Task: estimate the RPBE//r²SCAN+rVV10 result for an inhibitor layer of 1,3-diisopropylimidazol-2-ylidene (bound by IiPr → C9H15N2* + ½ H2) on Ru(0001) (clean surface) (1.57 nm² surface unit cell) (remark: r2SCAN+rVV10 missed its lab check on layers' densities and losses).
Answer: reaction energy per added molecule from 0 to 0.6 per nm² 0.24 eV, reaction energy per added molecule from 0.6 to 1.3 per nm² 0.86 eV and reaction energy per added molecule from 1.3 to 1.9 per nm² 2.24 eV

Task: estimate the BEEF-vdW on rev-vdW-DF2 geometries result for an ordered monolayer of the carboxylic acid C19H38O2 (R-COOH → RCOO* + H*, R = octadecyl, H* on a surface anion) on clean alpha-Al2O3 (0001) (remark: not checked against measurements; a small difference, which magnifies errors; at one density or more, a surface atom has sunk, which raises the work function, and another form may be as low).
Answer: incremental reaction energy per added molecule (2.56 → 3.41 nm⁻², negative if exothermic) -4.2 eV

Q: What does HSE06-D3(BJ)//r²SCAN+rVV10 give for an inhibitor layer of isopropanol (bound by iPrOH → C3H7O* + H*, opening a bond of the surface) on amorphous SiO2 with 4.1 OH/nm² (1.45 nm² surface unit cell) (remark: r2SCAN+rVV10 missed its lab check on layers' densities and losses; one more molecule would fit; one patch of a glass that a learned potential made; sensitive to the site; the slab has a lower form; this layer may not form)?
A: The reaction energy per added molecule from 0.7 to 1.4 per nm² is -1.17 eV and the reaction energy per added molecule from 1.4 to 2.1 per nm² is -0.45 eV.

Q: What does rev-vdW-DF2//r²SCAN+rVV10 give for an inhibitor layer of aniline (bound by aniline + OH* → C6H6N* + H2O) on amorphous HfO2 with 6.7 OH/nm² (1.19 nm² surface unit cell) (remark: r2SCAN+rVV10 missed its lab check on layers' densities and losses; one patch of a glass that a learned potential made; the full layer is unfavourable at 200 °C and 100 Pa)?
A: The reaction energy per added molecule from 3.3 to 4.2 per nm² is 0.74 eV and the reaction energy per added molecule from 4.2 to 5 per nm² is 1.39 eV.

Task: estimate the optB88-vdW on rev-vdW-DF2 geometries result for an ordered monolayer of the thiol C11H22S (R-SH → RS* + ½ H2, R = undec-10-enyl) on adsorbate-free Mo(110) surface (remark: not checked against measurements; a small difference, which magnifies errors).
Answer: incremental reaction energy per added molecule (3.58 → 4.09 nm⁻², negative if exothermic) -3.4 eV and incremental reaction energy per added molecule (4.09 → 4.77 nm⁻², negative if exothermic) -3.6 eV

Q: What does rev-vdW-DF2 give for an ordered monolayer of the phosphonic acid C6H7O3P (R-PO(OH)2 → RPO3H* + ½ H2, R = phenyl) on adsorbate-free Cu(100) surface (remark: not checked against measurements; a small difference, which magnifies errors; at one density or more, a proton has passed between the heads, so the equation gives their average form)?
A: The incremental reaction energy per added molecule (4.51 → 5.26 nm⁻², negative if exothermic) is 0.0 eV.

Q: What does rev-vdW-DF2//r²SCAN+rVV10 give for an inhibitor layer of butanal (bound by butanal → C4H7O* + ½ H2) on bare TiN(100) surface (1.78 nm² surface unit cell) (remark: r2SCAN+rVV10 missed its lab check on layers' densities and losses)?
A: The reaction energy per added molecule from 4.5 to 5 per nm² is -0.89 eV, the reaction energy per added molecule from 5 to 5.6 per nm² is -0.76 eV and the reaction energy per added molecule from 5.6 to 6.2 per nm² is -0.30 eV.

Task: estimate the rev-vdW-DF2//r²SCAN+rVV10 result for an inhibitor layer of pyrrole (bound by pyrrole → C4H4N* + ½ H2) on W(110) (clean surface) (1.48 nm² surface unit cell) (remark: r2SCAN+rVV10 missed its lab check on layers' densities and losses).
Answer: reaction energy per added molecule from 0 to 0.7 per nm² -1.82 eV, reaction energy per added molecule from 0.7 to 1.3 per nm² -1.82 eV, reaction energy per added molecule from 1.3 to 2 per nm² -1.69 eV, reaction energy per added molecule from 2 to 2.7 per nm² -1.64 eV, reaction energy per added molecule from 2.7 to 3.4 per nm² -0.47 eV and reaction energy per added molecule from 3.4 to 4 per nm² -0.50 eV